hafnium lead carbide MAX phase was studied in r2SCAN meta-GGA (remark: not checked against measurements), where its share of the projected density of states at the Fermi level (C p orbitals) equals 4 %.
An O atom (bonded to 1 Ga and 3 Zn; 3.87 Å from the defect) at an O vacancy (charge +2; the missing O was bonded to 1 In, 1 Ga and 2 Zn; nearest metals Zn at 2.0 Å, Ga at 2.1 Å, In at 2.3 Å, Zn at 2.8 Å and Zn at 3.0 Å) in amorphous oxide with a metal composition of In:Ga:Zn = 5:1:6 was studied in LAK on r2SCAN geometries (remark: such values missed their lab check; a learned potential made the glass), where its quadrupole coupling C_Q of ¹⁷O equals 3.83 MHz.
Within PBEsol on r2SCAN+rVV10 geometries, the rutile polymorph of TiO2 ((001) film strained to 50% of the lattice mismatch with SnO2, space group I-4, ideal rutile axes with a ≤ b) (remark: not checked against measurements; its symmetry isn't settled) is found to have a mean Born effective charge of Ti along a of 5.86 e, a mean Born effective charge of Ti along b of 5.86 e, a mean Born effective charge of Ti along c of 7.60 e, a mean Born effective charge of O along a of -2.93 e, a mean Born effective charge of O along b of -2.93 e and a mean Born effective charge of O along c of -3.80 e.
An O atom (bonded to 1 Ga and 3 Zn at 1.89 to 2.03 Å) in amorphous InGaZnO4 generated with a cooling rate of 3 K/ps (quenched structure 4, no defects) was studied in HSE06 on r2SCAN geometries (remark: such values missed their lab check; a learned potential made the glass), where its quadrupole coupling C_Q of ¹⁷O equals 1.89 MHz.
Within r2SCAN on r2SCAN+rVV10 geometries, an N atom (in C2H6N; bonded to 2 C, and to 2 Cu of the surface) of the adsorbed product of the step SiMe3(NMe2) → SiMe3* + NMe2* on Cu(100) (clean surface) (θ = 0.99 nm⁻²) (remark: the product may have lower forms) is found to have a Bader charge of N (ground state) of -1.14 e, a Bader charge of N (with the core hole, counting its charge) of -1.15 e and an adsorbate's gain of Bader electrons with the core hole (which overstates the charge transfer) of 0.62.
Within ωB97M-V without VV10//ωB97X-D3(BJ), gaseous SeO3 (name: selenium trioxide) is found to have a dipole moment of 0.00 D.
the gas-phase dissociation SnMe(NMe2) → SnMe + NMe2 was studied in ωB97M-V//ωB97X-D3(BJ) (remark: not checked against measurements), where its bond dissociation energy at 0 K equals 2.67 eV.
Within DFT (PBEsol), the band of the skeletal bend at C bonded to three C and N (mixed with the skeletal bend at Mo bonded to three N and O; rock of CH3 bonded to C; the 3rd highest in wavenumber of 3 such; 4 modes per cell) at the reacting site after the step O-H* + Mo(NtBu)2(NMe2)2 → O-Mo(NtBu)2(NMe2)* + HNMe2 on α-cristobalite SiO2(101) with 4.9 single silanols per nm² (1.6 nm² cell) (remark: not checked against measurements; the product may have lower forms; less sure, as it couples to atoms that were held) is found to have an infrared intensity (per cell, field normal to the surface) of 5.9 km/mol.